Calculated properties

1. monoclinic Y2SbTe (space group C2/m): DFT-r2SCAN length of lattice vector a 6.192 angstrom, unit cell dimension b 6.177 angstrom, c-axis length 6.180 angstrom, theoretical density 6.002 g cm⁻³, average nearest-neighbor distance 3.088 angstrom, average distance d_avg from Te to the 6 nearest atoms 3.091 angstrom
2. orthorhombic Li2SiSSe2 (space group Cmc2_1): DFT-HSE06 heat of formation -1.04 eV per atom
3. tetragonal BaScS2F (space group P4/mmm): PET-MAD-S 1.6 (machine-learned potential) compression modulus 73 GPa
4. trigonal PtAu (space group P-3m1): PET-OMAD-S (machine-learned potential) cell volume per atom 16.0 Å³ per atom
5. cubic CrCo3 (space group Pm-3m): DFT-PBEsol cell volume per atom 10.1 Å³ per atom
6. triclinic Mg2Cd2Zn2SeS5 (space group P1): DFT-r2SCAN average distance d_avg from S to the 4 nearest atoms 2.451 angstrom
7. orthorhombic NbVRh2Pt2Zn2 (space group C222): DFT-HSE06 DOS near EF (about ±0.4 eV) 0.283 states/eV per atom, spin polarization near EF -5.07 %, shear modulus (VRH average) 90.67 GPa, modulus of elasticity (Hill average) 238.4 GPa, ω_max(Γ) of the simulation cell 265.2 cm⁻¹, largest local spin magnetic moment μ_spin 1.600 Bohr magnetons
8. tetragonal WNi3Zn2 (space group P4/mmm): DFT-PBEsol DOS near EF (about ±0.2 eV) 0.529 states/eV per atom, shear modulus (VRH average) 93.65 GPa, modulus of elasticity (Hill average) 243.2 GPa, C11 353.9 GPa, C12 113.2 GPa, C13 162.9 GPa